Simulation summary

Calculations on the Sr-Sn compound Sr2Sn3 (space group P4/mbm) with r²SCAN yield an energy width ΔE of the hyperbolic window of 0.00 eV and an interband ε_2 averaged over 800–2500 nm of 24.
Calculations on the Rb-Au-In compound RbAu4In6 (space group P-6m2) with r²SCAN yield an E_f of -0.33 eV per atom.
Calculations on the Ca-Ag-Ga-Al compound Ca2Ag3Ga4Al (space group P-4m2) with r²SCAN yield a ⟨V_Bader⟩(Ca) of 14.7 Å3, a ⟨V_Bader⟩(Ag) of 24.3 Å3, a ⟨V_Bader⟩(Ga) of 21.6 Å3 and a ⟨V_Bader⟩(Al) of 13.6 Å3.
Calculations on AlRuF6 (space group R-3) with r²SCAN yield a Ru NQCC (absolute value) of 226 MHz, a highest-frequency Ru NQR line of 67.7 MHz, an electric field gradient V_zz at F of 14.4 ×10²¹ V/m² and a η of the EFG at F of 0.15.